{"formula": "Zr5Sb3Se", "sg": "P63/mcm", "case": "r2SCAN-relaxed structure", "xc": "r²SCAN", "ballistic conductance per area (across the (0001) plane) [×10¹⁵ S/m²]": 0.456, "ballistic conductance per area (across the (10-10) plane) [×10¹⁵ S/m²]": 0.314, "ballistic conductance per area (across the (11-20) plane) [×10¹⁵ S/m²]": 0.316, "ballistic conductance per area (across the (10-11) plane) [×10¹⁵ S/m²]": 0.419}
{"formula": "C14 Laves phase ZrRe2", "case": "r2SCAN-relaxed structure", "xc": "r²SCAN + SOC", "ballistic conductance per area (across the (0001) plane) [×10¹⁵ S/m²]": 0.556, "ballistic conductance per area (across the (10-10) plane) [×10¹⁵ S/m²]": 0.537, "ballistic conductance per area (across the (11-20) plane) [×10¹⁵ S/m²]": 0.551, "ballistic conductance per area (across the (10-11) plane) [×10¹⁵ S/m²]": 0.557}